Ag (space group Fm-3m), Co on Ag's site by DFT (PBEsol) (remark: this method missed its lab check) => isotropic elastic dipole (positive for lattice expansion) -4.0 eV
diamond cubic Si, Mo substitutional, minimum-energy configuration at every charge state by HSE06 hybrid DFT => one third of the trace of the isotropic elastic dipole tensor, Tr(P)/3, in the 0 charge state (positive if the defect expands the lattice) 3.7 eV
B2 AlNi (space group Pm-3m), Ir at the Al position by r2SCAN meta-GGA (remark: not checked against measurements) => isotropic elastic dipole (positive for lattice expansion) 2.0 eV
3C-SiC (space group F-43m), P on Si's site, in its lowest form at each charge by DD-r2SCAN (remark: not checked against measurements) => isotropic elastic dipole in charge state +1 with the Fermi level at the VBM (positive for lattice expansion) -3.8 eV
periclase (MgO), interstitial Cu atom, at the energy minimum of the migration path by r2SCAN meta-GGA (remark: not checked against measurements) => isotropic elastic dipole in charge state +1 with the Fermi level at the VBM (positive for lattice expansion) 21.6 eV
Mo (space group Im-3m), Au substitutional by RPBE (remark: the same calculation in PBEsol missed its lab check) => isotropic elastic dipole (positive for lattice expansion) 3.1 eV
B2 AlRu, Zn at the Al position by DFT (PBEsol) (remark: not checked against measurements) => isotropic elastic dipole (positive for lattice expansion) 0.0 eV